We ran PBEsol on Ti₂VAu in P4₂/mmc and found that its DOS within ~0.4 eV of EF is 1.012 states/eV per atom.
When neutral antisite Al on the Ru sublattice in TiRuNiAl in F4̄3m (32-atom supercell, referenced to the pure elements) is calculated with LAK (remark: doubtful: it includes the strain energy of another functional's geometry), the formation energy is 1.72 eV.
When Hf₂N in P3̄m1 is calculated with PBEsol, the elastic stiffness coefficient c33 is 361.6 GPa, the elastic stiffness coefficient c44 is 64.42 GPa, the νH is 0.289, the isotropic aggregate VP is 4.751 km s⁻¹, the vt (polycrystal) is 2.590 km s⁻¹ and the Debye temperature derived from elastic moduli is 347.1 K.
We ran PBE0@PBE on a neutral native O interstitial in rhombohedral KNbO₃ in R3m (35 atoms per supercell) and found that its calculated largest energy gap near the Fermi level is 4.597 eV and its calculated energy of the lowest unoccupied state relative to the highest occupied state is 4.597 eV.
When the neutral W vacancy (next to 4 Mo and 4 W) in W₅Mo₂ in R3̄m (supercell size: 28 atoms, chemical potential limit: W-rich) is calculated with r2SCAN, the formation energy is 3.51 eV.
We ran PBEsol on Zr₃CoAl₃Sn₂(101̄0) surface in P6̄2m (film thickness 6.0 Å) (remark: doubtful) and found that its DOS within ~0.2 eV of EF is 0.421 states/eV per atom.
We ran SevenNet-0 (machine-learned potential) on MnCo₂Sn₃ in Cmmm and found that its volume is 18.0 Å³ per atom.
We ran r2SCAN on SnP₂ in Pa3̄ (remark: doubtful) and found that its heat of formation is -0.04 eV/atom.